Computed values

1. Zr8Al2C3N3 (P-3m1), neutral N vacancy (site 1 of 2), 48-atom cell, from the pure elements: HSE06 hybrid DFT (remark: doubtful: it includes the strain energy of another functional's geometry) ΔEf 3.37 eV
2. AgCu2PS4 (Pmn21): optB88-vdW computed maximum bandgap in the neighbourhood of the Fermi energy 1.357 eV, computed occupied-unoccupied gap 1.357 eV
3. chalcopyrite ZnSiAs2 (I-42d), Ge substituting for Zn, 10% Ge: r2SCAN meta-GGA computed maximum bandgap in the neighbourhood of the Fermi energy 0.822 eV, computed occupied-unoccupied gap 0.226 eV; vs experimental value: undoped ZnSiAs2 (chalcopyrite, I-42d): band gap 1.7 eV (298 K)
4. Ca3ZnAl3Sn2 (P31m), neutral Zn interstitial, 27-atom cell: HISS DOS within ~0.4 eV of EF 0.277 states/eV per atom
5. InSiTe3 (P-31m, #162), point defect Ru_{In}, substitution level 1/6: HSE06 hybrid DFT computed maximum bandgap in the neighbourhood of the Fermi energy 0.697 eV, computed occupied-unoccupied gap 0.000 eV
6. (0 1 0) GaNi2P surface (P2_1/c, #14), film 8.4 angstroms in thickness: r2SCAN meta-GGA computed E_gap 0.00 eV
7. Na3PuO4 (Fmmm): PBEsol+SOC (remark: doubtful: the moment doesn't fit the electron count, so bands are partly filled on this k-mesh) computed occupied-unoccupied gap 0.000 eV
8. GaGeSe (R-3m, #166), 2D sheet, 2 layers thick: PBEsol+D3(BJ) ionisation energy 4.94 eV
9. BiO6ScZn2 (R3, #146), neutral point defect V_{Sc}, 40 atoms per supercell: r2SCAN+rVV10 net spin magnetization integrated over the cell 3 μ_B, largest local magnetic moment (spin contribution) 0.253 μ_B
10. Mo3InS3 (P63/m): DFT (PBEsol) compression modulus 43 GPa
11. (0 1 0) CuGe2Sc2 surface (C2/m, #12), film 8.1 angstroms in thickness: HSE06 hybrid DFT workfunction 4.05 eV
12. Ni4Zn, thin film exposing the (110) face, t_film ≈ 12 Å, surface ∥ parent {210}_cubic, outermost Ni → Co: DFT (PBEsol) workfunction 4.41 eV
13. Co3NiSn6Y (Cm, #8): DFT (PBEsol) DOS within ~0.4 eV of EF 0.604 states/eV per atom, formation energy referenced to the I-42m phases of YCo4Sn6 and YNi4Sn6 3.258 meV atom⁻¹
14. C5Si3Ti2 (Cm, #8): optB88-vdW computed E_gap 1.25 eV
15. Al11FeLa (P-1, #2), neutral point defect V_{Al} (next to 8 Al and 2 Fe), 26-atom simulation cell, with respect to the elemental phases: DFT (PBEsol) ΔEf 0.69 eV
16. (11-20) AlCaHSi surface (P3m1, #156), film 10.3 angstroms in thickness: DFT-LDA CBM depth below vacuum 3.94 eV